Simulation summary

- CuAg₆Sn₂ in No. 189: AM05 (remark: doubtful: it includes the strain energy of another functional's geometry) ΔE_f 0.05 eV/atom
- LuYO₄ in No. 8: MACE-MPA-0 (machine-learned potential) ΔE_f -3.16 eV/atom